Q: What does VASP (PBEsol with hybrid band edges) give for zinc-doped CuI with a dopant concentration of 10^17 cm⁻³, grown at 200 °C and anion share 0.77?
A: The log10 p (cm^-3) is 18.66 and the acceptor level measured from the valence-band edge is 0.150 eV.

Task: estimate the VASP (PBEsol with hybrid band edges) result for Ga-doped SiGe (39% Ge, [Ga] = 10^19.84 cm⁻³) grown at 880 °C.
Answer: log10 p (cm^-3) 19.84, log10 of the compensating charge concentration in cm⁻³ 14.52 and supersaturation (μ − μ_sat) -0.103 eV

Q: What does our DFT code (r2SCAN) give for InSe:Cd,Sn ([Cd] = 10^17.35 cm⁻³, [Sn] = 10^17 cm⁻³) grown at 650 °C with anion share 0.85?
A: The log10 p (cm^-3) is 16.99, the log10 of the compensating charge concentration in cm⁻³ is 16.83, the solid solubility as log10(atoms/cm³) is 18.01 and the supersaturation (μ − μ_sat) is -0.159 eV.

Task: estimate the HSE with exchange set by host (25% Si, 33% Ge) result for gallium-doped germanium grown at 800 °C with a dopant concentration of 10^19.7 cm⁻³.
Answer: log10 p (cm^-3) 19.70 and acceptor level measured from the valence-band edge 0.00983 eV

Q: What does VASP (PBEsol) give for InAs with 47% GaAs, doped with 10^16.1 cm⁻³ Zn, grown at 750 °C with anion share 0.75 and 10^−1 bar of hydrogen, annealed at 400 °C?
A: The log10 p (cm^-3) is 18.05, the acceptor level measured from the valence-band edge is 0.0181 eV, the solid solubility as log10(atoms/cm³) is 20.66 and the supersaturation (μ − μ_sat) is -1.40 eV.

Task: estimate the DFT code (r2SCAN) result for magnesium-doped AlSb with a dopant concentration of 10^17.6 cm⁻³, annealed at 450 °C after growth at 540 °C, an anion share of 0.5 and a hydrogen partial pressure of 10^−1 bar.
Answer: log10 p (cm^-3) 17.53 and supersaturation (μ − μ_sat) -0.498 eV

Q: What does our DFT code (r2SCAN) give for lithium-doped SnS with a dopant concentration of 10^19.1 cm⁻³, grown at 400 °C and anion share 1?
A: The log10 p (cm^-3) is 19.81, the acceptor level measured from the valence-band edge is 0.00141 eV and the supersaturation (μ − μ_sat) is -0.303 eV.

Q: What does HSE06 defect energies in mass action give for Al-doped 4H-SiC (N_Al = 10^20.05 cm⁻³, T_growth = 2100 °C, anion share = 1)?
A: The log10 p (cm^-3) is 18.99 and the supersaturation (μ − μ_sat) is -0.129 eV.

Q: What does our DFT code (r2SCAN) give for germanium grown at 610 °C under a hydrogen partial pressure of 10^0 bar with gallium and tin concentrations of 10^20.05 and 10^20 cm⁻³ respectively?
A: The log10 p (cm^-3) is 20.05, the acceptor level measured from the valence-band edge is 0.00847 eV and the log10 of the compensating charge concentration in cm⁻³ is 12.04.

Q: What does our DFT code (r2SCAN) give for zinc-doped CuGaO2 with a dopant concentration of 10^20.48 cm⁻³, grown at 1080 °C with anion and copper shares of 0.75 and 0.5 respectively?
A: The log10 p (cm^-3) is 20.07 and the log10 of the compensating charge concentration in cm⁻³ is 15.79.

Q: What does VASP (PBEsol with hybrid band edges) give for CuI with 20% CuBr, doped with 10^16.35 cm⁻³ O, grown at 225 °C with anion share 0.74?
A: The log10 p (cm^-3) is 18.43, the acceptor level measured from the valence-band edge is 0.477 eV, the log10 of the compensating charge concentration in cm⁻³ is 17.34 and the supersaturation (μ − μ_sat) is -0.569 eV.

Q: What does VASP (PBEsol) give for AlAs–GaAs alloy (40% GaAs) doped with Be to 10^18.43 cm⁻³ and grown at 500 °C at anion share 0.3?
A: The log10 p (cm^-3) is 18.27 and the supersaturation (μ − μ_sat) is -0.173 eV.

Task: estimate the VASP (PBEsol with hybrid band edges) result for aluminum-doped silicon grown at 1200 °C with a dopant concentration of 10^20.2 cm⁻³.
Answer: log10 p (cm^-3) 20.17, solid solubility as log10(atoms/cm³) 19.59 and supersaturation (μ − μ_sat) 0.327 eV

Task: estimate the HSE06 defect energies with mass action result for niobium-doped WS2 with a dopant concentration of 10^20.3 cm⁻³, grown at 1100 °C and anion share 0.76.
Answer: log10 p (cm^-3) 19.64 and supersaturation (μ − μ_sat) -0.316 eV

Task: estimate the DFT code (r2SCAN) result for gallium-doped silicon grown at 900 °C with a dopant concentration of 10^20.35 cm⁻³.
Answer: log10 p (cm^-3) 20.35, solid solubility as log10(atoms/cm³) 20.09 and supersaturation (μ − μ_sat) 0.131 eV

Q: What does VASP (PBEsol) give for lithium-doped ZnTe with a dopant concentration of 10^20 cm⁻³, grown at 1000 °C and anion share 0.98?
A: The log10 p (cm^-3) is 19.99, the acceptor level measured from the valence-band edge is 0.0447 eV, the solid solubility as log10(atoms/cm³) is 21.12 and the supersaturation (μ − μ_sat) is -0.305 eV.

Q: What does VASP (PBEsol with hybrid band edges) give for beryllium-doped GaAs with a dopant concentration of 10^18 cm⁻³, grown at 1000 °C and anion share 0.7?
A: The log10 p (cm^-3) is 17.95, the log10 of the compensating charge concentration in cm⁻³ is 16.43, the solid solubility as log10(atoms/cm³) is 20.65 and the supersaturation (μ − μ_sat) is -1.28 eV.

Task: estimate the HSE (33% exact exchange) defect energies in mass action result for sodium-doped SnO with a dopant concentration of 10^19.05 cm⁻³, grown at 545 °C and anion share 1.
Answer: log10 p (cm^-3) 18.91, log10 of the compensating charge concentration in cm⁻³ 13.89 and supersaturation (μ − μ_sat) -0.0831 eV

Q: What does HSE (33% exact exchange) defect energies in mass action give for (Mg, Te) co-doped GaP–45% InP (10^18.85 cm⁻³ Mg, 10^18.8 cm⁻³ Te) annealed at 475 °C after growth at 1000 °C in 10^−1 bar of hydrogen at anion share 0.5?
A: The log10 p (cm^-3) is 17.87.

Q: What does VASP (PBEsol with hybrid band edges) give for tantalum-doped WSe2 with a dopant concentration of 10^18 cm⁻³, grown at 1000 °C and anion share 0.1?
A: The log10 p (cm^-3) is 17.27, the acceptor level measured from the valence-band edge is 0.158 eV and the supersaturation (μ − μ_sat) is -1.31 eV.

Task: estimate the VASP (PBEsol) result for 675 °C-annealed WS2 with a MoS2 content of 20% and tantalum doping of 10^16.8 cm⁻³ (growth conditions: 800 °C, anion share 1, 10^−4 bar hydrogen) (remark: hydrogen from H2 or its compound with the anion, whichever gives it the lower chemical potential).
Answer: log10 p (cm^-3) 16.65, acceptor level measured from the valence-band edge 0.107 eV and supersaturation (μ − μ_sat) -1.25 eV

Task: estimate the DFT code (r2SCAN) result for sodium-doped SnSe with a dopant concentration of 10^18.65 cm⁻³, grown at 300 °C and anion share 1.
Answer: log10 p (cm^-3) 19.39, solid solubility as log10(atoms/cm³) 19.93 and supersaturation (μ − μ_sat) -0.233 eV

Q: What does our DFT code (r2SCAN) give for zinc-doped GaAs with a dopant concentration of 10^20 cm⁻³, grown at 900 °C and anion share 0.7?
A: The log10 p (cm^-3) is 20.00, the acceptor level measured from the valence-band edge is 0.0222 eV, the solid solubility as log10(atoms/cm³) is 20.75 and the supersaturation (μ − μ_sat) is -0.463 eV.

Q: What does VASP (PBEsol with hybrid band edges) give for silicon-doped AlSb with a dopant concentration of 10^18.5 cm⁻³, grown at 900 °C and anion share 0.2?
A: The log10 p (cm^-3) is 18.48, the acceptor level measured from the valence-band edge is 0.0288 eV, the solid solubility as log10(atoms/cm³) is 19.32 and the supersaturation (μ − μ_sat) is -0.293 eV.

Q: What does VASP (PBEsol with hybrid band edges) give for 675 °C-annealed MoS2 with a WS2 content of 30% and niobium doping of 10^20.7 cm⁻³ (growth conditions: 1100 °C, anion share 0.75, 10^−4 bar hydrogen) (remark: hydrogen from H2 or its compound with the anion, whichever gives it the lower chemical potential)?
A: The log10 p (cm^-3) is 20.70 and the acceptor level measured from the valence-band edge is 0.180 eV.

Task: estimate the DFT code (r2SCAN) result for cadmium-doped CuInSe2 with a dopant concentration of 10^18 cm⁻³, grown at 450 °C with anion and copper shares of 0.95 and 1 respectively.
Answer: log10 p (cm^-3) 20.94, log10 of the compensating charge concentration in cm⁻³ 16.9 and supersaturation (μ − μ_sat) -0.392 eV

Task: estimate the DFT code (r2SCAN) result for the 4H polytype of SiC containing 10^18.9 Al dopant atoms/cm³ after 2200 °C growth in a 10^−1 bar hydrogen ambient with anion share 1 followed by annealing at 1200 °C (remark: hydrogen from H2 or its compound with the anion, whichever gives it the lower chemical potential).
Answer: log10 p (cm^-3) 18.16, solid solubility as log10(atoms/cm³) 20.65 and supersaturation (μ − μ_sat) -1.51 eV

Task: estimate the VASP (PBEsol) result for magnesium-doped GaP with a dopant concentration of 10^15.4 cm⁻³, annealed at 500 °C after growth at 1000 °C, an anion share of 0.2 and a hydrogen partial pressure of 10^−2 bar.
Answer: log10 p (cm^-3) 15.41, solid solubility as log10(atoms/cm³) 19.09 and supersaturation (μ − μ_sat) -1.08 eV

Task: estimate the DFT code (r2SCAN) result for aluminum-doped germanium with a dopant concentration of 10^19.75 cm⁻³, grown at 900 °C under a hydrogen partial pressure of 10^−1.5 bar and subsequently annealed at 725 °C.
Answer: log10 p (cm^-3) 19.75, solid solubility as log10(atoms/cm³) 20.84 and supersaturation (μ − μ_sat) -0.701 eV

Task: estimate the VASP (PBEsol) result for diamond (C) containing 10^18.5 B atoms/cm³, synthesized in 10^−1 bar of hydrogen at 1700 °C and subsequently heat-treated at 600 °C (remark: hydrogen from H2 or its compound with the anion, whichever gives it the lower chemical potential).
Answer: log10 p (cm^-3) 17.19 and supersaturation (μ − μ_sat) -1.46 eV

Task: estimate the HSE06 defect energies with mass action result for arsenic-doped WSe2 with a dopant concentration of 10^19.7 cm⁻³, annealed at 425 °C after growth at 1100 °C, an anion share of 0.15 and a hydrogen partial pressure of 10^−3.5 bar.
Answer: log10 p (cm^-3) 18.72 and supersaturation (μ − μ_sat) -0.138 eV

Task: estimate the VASP (PBEsol with hybrid band edges) result for zinc-doped GaSb with a dopant concentration of 10^20.36 cm⁻³, grown at 700 °C and anion share 0.8.
Answer: log10 p (cm^-3) 20.36, acceptor level measured from the valence-band edge 0.0107 eV, solid solubility as log10(atoms/cm³) 20.44 and supersaturation (μ − μ_sat) -0.0516 eV